With BEEF-vdW on rev-vdW-DF2 geometries, we obtain for an ordered monolayer of the carboxylic acid C7H6O2 (R-COOH → RCOO* + ½ H2, R = phenyl) on bare RuAl(110) surface (remark: this kind of calculation missed its lab check; r2SCAN+rVV10's magnetism here may be an artefact; at one density or more, a carboxylate has bent over, and binds through its carbon too; at one density or more, a ring has leant over, and binds through its carbons) a packing density with the lowest energy per molecule (out of 3.19 and 3.99) of 3.99 molecules/nm².